compound; case; functional; Al-F distance (bond that the reaction forms) [Å]; Al-F Mayer bond order (bond that the reaction forms)
pre-reaction complex of the gas-phase ligand exchange GaH₂F + AlH₃ → GaH₃ + AlH₂F; multiplicity: singlet; ωB97X-D3(BJ); 3.60; 0.00
the reactant complex of the gas-phase ligand exchange TaH2F3 + AlH3 → TaH3F2 + AlH2F; singlet; ωB97X-D3(BJ); 3.27; 0.00
pre-reaction complex of the gas-phase ligand exchange In(CH₃)₂F + Al(CH₃)₃ → In(CH₃)₃ + Al(CH₃)₂F; multiplicity: singlet; ωB97X-D3(BJ); 3.70; 0.00